Simulation summary

GGA-PBEsol gives HfZrN2 (P-6m2) (-1.5% uniaxial strain along [1-100]) (remark: doubtful) a mean magnitude of the group velocity on the Fermi surface of 4.853 10⁵ m/s. r²SCAN+SOC gives Sn2STe (Pm) (on the lattice of Ge2STe) (remark: doubtful) a mean magnitude of the group velocity on the Fermi surface of 4.826 10⁵ m/s.